Calculated properties

Within r²SCAN ΔSCF on r²SCAN+rVV10 geometries, a surface Zr atom (bonded to 8 O; 1.9 Å below the adsorbate-free surface's top heavy atom) beside intact adsorbed BCl3 on hydroxylated monoclinic ZrO₂(1̄11) surface (4.5 bridging OH/nm²) (adsorbate coverage of 0.75 per nm²) (remark: its lab check passed, but had no case like this; its calibration, in a metal, may not carry over; a bond of the surface opens; less sure for a transition metal in a compound) is found to have a Zr 3d5/2 core ionization energy (relative to the vacuum level of the surface with no adsorbate, calibrated using one experimental peak) of 186.31 eV.